First-principles data

1. Y2GeO5 in Cmc21: SCAN0 computed minimum direct band gap 4.923 eV